DFT results

- an O vacancy near the interface of ZrO2/SiO2 on Si(001), 2.7 Å into the amorphous SiO2 from interface 3, the second interface of SiO2 with ZrO2, at a site bonded to 1 Si + 1 Zr: TASK (remark: one site in one model; the same calculation in HSE06 missed its lab check) +1/0 trap level above the silicon valence band edge 0.24 eV
- vacant O site near the interface of the Al<sub>2</sub>O<sub>3</sub>/SiO<sub>2</sub> stack on the (001) face of Si, 0.9 Å into the amorphous SiO2 from interface 4, the lower (001) face of Si against SiO2, at a site bonded to 2 Si: r2SCAN (remark: one site in one model; a metastable level in HSE06; includes a wider rearrangement of the stack; not converged with the cell's size; the same calculation in HSE06 missed its lab check) +2/+1 trap level above the silicon valence band edge 0.05 eV
- Si dangling bond (backed by two N and one O) with the Si replaced by Sb, near the Si<sub>4</sub>O<sub>5</sub>N<sub>2</sub>/Si(001) interface, 4.1 Å into the amorphous Si4O5N2 from interface 1: TASK (remark: one site in one model; one charge is only metastable; includes a wider rearrangement of the stack; the same calculation in HSE06 missed its lab check) 0/-1 trap level above the silicon valence band edge 1.27 eV
- interstitial H near the interface of HfSiO4 on Si(001), 0.1 Å into the Si from interface 1, the upper (001) face of Si against HfSiO4, bonded to 1 O at charge +1, bonded to 1 Si at charge -1: HSE06 (remark: one site in one model; one charge is only metastable; includes a wider rearrangement of the stack; its rebonding leaves an atom further out short of a bond; not converged with the cell's size; this method missed its lab check) +1/0 trap level above the silicon valence band edge 1.93 eV, E<sub>C</sub> − E<sub>t</sub> (+1/0, Si) -0.80 eV, +1/0 CTL referenced to the VBM of amorphous HfSiO<sub>4</sub> 4.68 eV, energy from the +1/0 transition level up to the amorphous HfSiO<sub>4</sub> CBM 1.22 eV
- interstitial O near the interfaces of the Si(001)/SiO<sub>2</sub>/Hf<sub>0.5</sub>Zr<sub>0.5</sub>O<sub>2</sub> stack, 0.6 Å into the Si from interface 1, the upper (001) face of Si against SiO2, bonded to 2 Si at charge 0, bonded to 2 Si at charge -2: TASK (remark: one site in one model; a metastable level in HSE06; its rebonding leaves an atom further out short of a bond; not converged with the cell's size; its depth differs with its charge; the same calculation in HSE06 missed its lab check) -1/-2 trap level above the silicon valence band edge 0.80 eV
- B_Si–H complex near the SiO<sub>2</sub>/Si(001) interface (model 2), 2.8 Å into the Si from interface 1: TASK (remark: one site in one model; one charge is only metastable; the same calculation in HSE06 missed its lab check) -1/-2 trap level above the silicon valence band edge 1.49 eV
- V_Si near the Si<sub>3</sub>N<sub>4</sub>/Si(001) interface, 3.8 Å into the Si from interface 1: HISS (remark: one site in one model; the defect moves or rebonds away from this site; includes a wider rearrangement of the stack; the carrier is trapped on other atoms nearby; its rebonding leaves an atom further out short of a bond; the same calculation in HSE06 missed its lab check) 0/-1 trap level above the silicon valence band edge 1.03 eV
- interstitial H near the interface of Al2O3 on Si(001), 0.2 Å into the amorphous Al2O3 from interface 1, the upper (001) face of Si against Al2O3, bonded to 1 O at charge +1, bonded to 1 Si at charge -1: r2SCAN (remark: one site in one model; a metastable level in HSE06; its rebonding leaves an atom further out short of a bond; the same calculation in HSE06 missed its lab check) 0/-1 trap level above the silicon valence band edge 0.29 eV
- interstitial H near the interface of Si2N2O on Si(001), 2.7 Å into the Si from interface 1, bonded to 1 N at charge +1, bonded to 1 Si at charge -1: r2SCAN (remark: one site in one model; its depth differs with its charge; the same calculation in HSE06 missed its lab check) +1/-1 trap level above the silicon valence band edge 0.68 eV
- V_Si near the HfO<sub>2</sub>/Si(001) interface, 1.6 Å into the Si from interface 2, the lower (001) face of Si against HfO2, at a site bonded to 4 Si: HISS (remark: one site in one model; the defect moves or rebonds away from this site; includes a wider rearrangement of the stack; not converged with the cell's size; a charge may be bound only by the small cell; the same calculation in HSE06 missed its lab check) +1/-1 trap level above the silicon valence band edge 1.16 eV
- S on Si's site near the interface of pseudomorphic Si0.75Ge0.25 on Si(001), 2.1 Å into the Si from interface 1, at a site bonded to 4 Si: HSE06 (remark: one site in one model; this method missed its lab check) +1/0 trap level above the silicon valence band edge 0.95 eV, E<sub>C</sub> − E<sub>t</sub> (+1/0, Si) 0.17 eV